Computed values

[r2SCAN meta-GGA] Al3Mn3Si2N8 (P3m1, #156): density = 4.03 g/cm³, energy above competing phases = 89 meV/atom, cohesive energy = 5.38 eV/atom
[r2SCAN meta-GGA] Pd12O6BrCl11 (P21): density = 5.08 g/cm³, energy above competing phases = 27 meV/atom, cohesive energy = 3.33 eV/atom
[r2SCAN meta-GGA] TiZrTe3 (R-3, #148): density = 6.13 g/cm³, cohesive energy = 4.38 eV/atom, states at Fermi level = 0.318 per eV per atom
[r2SCAN+rVV10] NbTl3S4 (I-43m, #217): density = 6.22 g/cm³, energy above competing phases = -38 meV/atom, cohesive energy = 4.04 eV/atom
[r2SCAN meta-GGA] KLuMg6Se2S6 (P-3m1): density = 3.08 g/cm³, cohesive energy = 4.09 eV/atom
[r2SCAN meta-GGA] MoNaF4 (P21/c, #14): density = 3.96 g/cm³, energy above competing phases = 14 meV/atom, cohesive energy = 4.45 eV/atom
[DFT (PBEsol)] TaHgO3 (P41212, #92): density = 9.59 g/cm³, energy above competing phases = -11 meV/atom
[DFT (PBEsol)] Sr5Rh2Pd2Ge4H5F (I-4m2): density = 5.82 g/cm³, states at Fermi level = 0.20 per eV per atom